[hybrid DFT (HSE06)] Ca6SnO8 (100) (Fm-3m), O-terminated, with Ca4O2 beneath, from the bulk band edges: electron affinity = 0.61 eV
[hybrid DFT (HSE06)] hexagonal lanthanum sesquioxide, Mg_i migration, charge state +2 (remark: The lowest form's or the saddle's largest moves, in the smaller cell and then in HSE06, add up to over 0.8 Å, so HSE06's value is less sure; this method missed its lab check): activation energy for migration in the (0 0 1) plane = 0.65 eV
[DFT (r2SCAN)] LaZn2Al (010) (Cmcm), La-terminated, with 2 Zn beneath: work function = 3.10 eV
[r²SCAN+rVV10] Ti2Te3S (Pm): Fermi-level DOS including spin-orbit effects = 0.32 per eV per atom